Computed values

| compound | symmetry | theory | result |
|---|---|---|---|
| CsNaAg2Po2 | P-3m1, trigonal | r²SCAN+rVV10 shifted to the HSE06 gap | calculated offset of the absorption onset above the band gap 0.03 eV; optical absorption edge at 10 μm⁻¹ (direct transitions only) 1.66 eV; linear absorption coefficient (direct transitions, 589 nm) 16 per μm; ideal solar cell efficiency for a 0.5 μm thick absorber with direct absorption only 19.7 % |
| Y2Pt | C2/m | r²SCAN | total magnetic moment per atom 0.0 μB/atom |
| D88 pentavanadium trisilicide | - | r²SCAN | mean Bader charge on vanadium atoms 0.82 e; mean Bader charge on silicon atoms -1.37 e |
| Zr8C4N3 | C2/m, monoclinic | r²SCAN | CIE L* 73; redness (a*) 3; color parameter b* 13; CIELAB chroma C* 13 |